Computed values

We ran r2SCAN on InGaAl₂Sb₄ (Cm, #8) and found that its direction-averaged hole mass mh (harmonic mean) is 0.127 m_e and its largest normal-mode wavenumber at the simulation cell's Brillouin-zone center is 314.7 cm⁻¹.